Simulation summary

[DFT-LDA] Nb2O5 (Pbam) (remark: doubtful): electron effective mass m* = 1.01 m0 [experiment: Nb2O5 (α): electron mass = 4 m_e (oxygen-deficient, n-type, Seebeck effect)]
[r²SCAN] ZrTaC2 (P4/mmm): V/N = 12.0 Å³ per atom
[DFT-LDA] ordered MoSe1.5Te0.5 (P3m1), +0.75% uniaxial strain along [0001]: energy relative to the unstrained structure = 0.223 meV atom⁻¹, uniaxial stress (tension positive) = 0.451 GPa
[CHGNet 0.3.0+D3(BJ) (machine-learned potential)] ordered Cd0.875Hg0.125S (Cm), +2% biaxial strain in the (010) plane, other dimensions held: energy relative to the unstrained structure = 7.248 meV atom⁻¹, average in-plane normal stress (+ tensile, − compressive) = 2.211 GPa